At the ωB97M-V/SMD//B3LYP-D4 level, the third intermediate in the aqueous cleavage of the Ge-N bond of GeF3-NH2 (a cluster model of the oxidised surface of a nitride of Ge) by HF (3 further explicit waters, etchant at 1 mol/L, associative path; at this point: adduct) shows a WBI of the Ge–N bond to the leaving group of 0.50, an IAO-derived charge of the germanium center of 1.85 e, a leaving-nitrogen IAO charge of -0.75 e and a Wiberg bond order of the new Ge–O bond of 0.42.

According to ωB97M-V/SMD//B3LYP-D4, the third intermediate in the aqueous cleavage of the Ge-N bond of GeF3-NH2 (a cluster model of the oxidised surface of a nitride of Ge) by H2O2 (keeping its O-O bond) (3 further explicit waters, etchant at 1 mol/L, associative path; at this point: adduct) has a WBI of the Ge–N bond to the leaving group of 0.55, an IAO-derived charge of the germanium center of 1.86 e, a leaving-nitrogen IAO charge of -0.75 e and a Wiberg bond order of the new Ge–O bond of 0.71.